Calculated properties

formula; space group; system; theory; remark; result
Si2Cl6 precursor or gas species adsorbed on hydroxylated anatase TiO2(001), terminal OH site density 4.7/nm²; -; associative (non-dissociative) adsorption at 0.78 nm⁻²; ωB97M-V//r2SCAN+rVV10; "not checked against measurements; the real surface's reconstruction is left out"; Ead (negative values indicate attraction to the surface) -1.07 eV
nitrogen adatom on a clean ruthenium (0001) surface; -; adsorbate surface density 0.99 × 10¹⁸ m⁻²; r2SCAN+rVV10; -; "energy cost of deforming the surface to its adsorbed geometry 0.27 eV; adsorbate-surface interaction energy relative to the deformed fragments -6.39 eV; change in nonlocal dispersion energy on adsorption -0.12 eV; change in zero-point energy upon adsorption 0.09 eV; maximum adsorbate vibrational wavenumber (harmonic approximation) 550 1/cm"
gas-phase dissociative ionization e⁻ + Si(O)MeCl → SiOCl⁺ + CH3 + 2 e⁻; -; -; PBE0-D3(BJ)//ωB97X-D3(BJ); not checked against measurements; 0 K thermochemical threshold energy 13.00 eV
clean MnO(100); -; reaction Mn* + Zn(CH3)2(g) → [1 Zn in Mn's place]* + Mn(CH3)2(g) at a top Mn atom (originally bonded to 5 O), 1.35 nm² surface cell; r2SCAN+rVV10; not checked against measurements; ΔE_conv 2.16 eV
4H-silicon carbide; P6_3mc; Ta_i, 4H polytype, charge -1, atom: Si with 4 C at 1.87 to 2.03 Å and 1 Ta at 2.39 Å, 2.4 Å from the defect; PBEsol ΔSCF on r2SCAN geometries; "such values missed their lab check; the frozen core may make Si's shifts 10 to 20% too large"; "Si 2p core-level shift relative to the same site in the perfect crystal -0.64 eV; Si 2p BE shift referenced to the mean over Si sites in the pristine host -0.66 eV"
decomposition of adsorbed Al(CH3)3 to adsorbed Al(CH3)2 and adsorbed CH3 on Al-terminated θ-CuAl2(001); -; -; rev-vdW-DF2; this method puts whole depositions too far uphill; ΔE of reaction with adsorbates at infinite separation -0.06 eV
clean Mo(110); -; full inhibitor layer of pivalic acid (bound by tBuCOOH → C5H9O* + O* + ½ H2), surface cell area 1.54 nm², 2.6 molecules nm⁻²; r2SCAN+rVV10; the first product reacted further; work function 3.79 eV
amorphous Ga-Zn oxide (Ga:Zn = 2:1); -; "O atom (neighbours Ga at 1.84 Å (which has 5 O), Ga at 1.84 Å (3 O), Zn at 2.00 Å (4 O); 2.93 Å from the defect) at an O vacancy (charge +1; the missing O was bonded to 2 Ga and 1 Zn; nearest metals Ga at 1.4 Å, Ga at 1.8 Å, Zn at 2.6 Å, Ga at 3.5 Å and Zn at 3.6 Å)"; HSE06 on r2SCAN geometries; "not checked against measurements; a learned potential made the glass; this form is never the stable one in HSE06"; "isotropic component of the ¹⁷O hyperfine tensor -57.0 MHz; oxygen-17 principal hyperfine parameter A of smallest magnitude -47.0 MHz; oxygen-17 principal hyperfine parameter A of intermediate magnitude -47.4 MHz; oxygen-17 principal hyperfine parameter A of largest magnitude -76.7 MHz"